Calculated properties

F_ad on the Al/Ru-terminated (110) facet of RuAl / rev-vdW-DF2 / adsorption zero-point energy difference, adsorbed minus free state 0.04 eV / q_Bader(ads) -0.92 e / adsorption-induced work function shift Δφ for a surface area of 1.01 nm² per adsorbate 0.07 eV / upper end of the adsorbate's harmonic vibrational spectrum 335 cm-1